DFT results

r2SCAN+U+rVV10 run on WSeF₂ (Pnnm, No. 58) finished: formation energy from the elements = -1.71 eV per atom